Crystal & Symmetry & Theory & E_f [eV atom⁻¹] \\
\hline
ordered MgS0.2Se0.8 & R3m, rhombohedral & SevenNet-l3i5+D3(BJ) (machine-learned potential) & -1.27 \\